Computed values

M-phase (P21/c) Hf0.5Zr0.5O2 (-111) film with 6 layers of metal ions and vacuum on both sides, Hf and Zr in alternate planes, bare, doped with 2 Sm for Hf and 1 O vacancy per 44 Å² cell, dopants in the middle layers | one-shot HSE06 on r2SCAN+rVV10 orbitals and geometries (remark: not checked against measurements) | Sm solution energy with bixbyite Sm2O3 as source and monoclinic HfO2 as sink 0.780 eV per Sm
I41/amd TiO2 (anatase) as a freestanding (101) slab 6 cation layers thick, 2×1 cell, bare, doped with 2 Sm for Ti and 1 O vacancy per 39 Å² cell, dopants in the outermost cation layer | r2SCAN on r2SCAN+rVV10 geometries (remark: not checked against measurements) | solution energy (taking up bixbyite Sm2O3 and giving off rutile TiO2) 0.563 eV per Sm | change in E_vac(dopant side) − E_vac(far side) due to doping -1.55 eV